First-principles data

- CuBiSCl₂ in Cmcm, ε_[010] = -2%, uniaxial: DFT-PBE minimum optical phonon frequency ω_min at the Γ point (imaginary modes negative) -34.60 1/cm
- Ba₂OCl₂ in Ibam: DFT (LDA) minimum optical phonon frequency ω_min at the Γ point (imaginary modes negative) 73.21 1/cm
- Cu3Au-type FeAu₃: PET-OMat-S (machine-learned potential) (remark: not the ground state) minimum optical phonon frequency ω_min at the Γ point (imaginary modes negative) 66.10 1/cm
- 2H-copper indium oxide: vdW-DF-cx minimum optical phonon frequency ω_min at the Γ point (imaginary modes negative) 35.65 1/cm
- niobium diselenide, two-dimensional structure, at the lattice parameters of MoSe₂: DFT-PBE minimum optical phonon frequency ω_min at the Γ point (imaginary modes negative) 124.9 1/cm
- ZrPtPd₂Ge₂ in P2/m: PET-OMAD-S (machine-learned potential) minimum optical phonon frequency ω_min at the Γ point (imaginary modes negative) 20.70 1/cm
- MgCdZnO3 in P3m1: MACE-MPA-0 (machine-learned potential) minimum optical phonon frequency ω_min at the Γ point (imaginary modes negative) 31.17 1/cm
- Mn6IrNi in P-6m2: MACE-MPA-0 (machine-learned potential) minimum optical phonon frequency ω_min at the Γ point (imaginary modes negative) 95.07 1/cm